G0W0@ωB97X-D3(BJ)//ωB97X-D3(BJ) gives gaseous SbMe2Ph (name: dimethyl(phenyl)antimony) (remark: not checked against measurements) a binding energy of occupied level 14 counted down from the HOMO, degenerate levels counted once of 19.4 eV, a binding energy of occupied level 15 counted down from the HOMO, degenerate levels counted once of 21.9 eV, a binding energy of occupied level 16 counted down from the HOMO, degenerate levels counted once of 22.5 eV, a binding energy of occupied level 17 counted down from the HOMO, degenerate levels counted once of 23.4 eV and a binding energy of occupied level 18 counted down from the HOMO, degenerate levels counted once of 26.2 eV.